Simulation summary

compound & system & functional & remark & ¹³C Fermi contact term a [MHz] & anisotropic ¹³C HFC A$_{aniso}$ (A∥ = A$_{iso}$ + 2A_aniso) [MHz] \\
\hline
4H-SiC & Zn$_{\mathrm{Si}}$ defect, 4H polytype, charge 0, spin 1, on the hexagonal site of Si, about Cs symmetry, nucleus: C with 3 Si at 1.84 to 1.87 Å and 1 Zn at 2.08 Å, 3.36 Å from the atom with the most spin, mean of 2 alike & r2SCAN on HSE06 geometries & in a test radical the isotropic part was over 25% off the all-electron value & 27.6 & 16.0 \\